At the HISS level, O vacancy with 2 added H atoms near the amorphous HfO2/amorphous SiO2 interface (1.5 Å into the amorphous SiO2 from interface 1) (remark: one site in one model; the passivant doesn't stay bonded at the defect; includes a wider rearrangement of the stack; an unsure charge correction; its depth differs with its charge; the same calculation in HSE06 missed its lab check) shows a transition level above valence band of amorphous HfO2 (+4/+2) of 3.01 eV.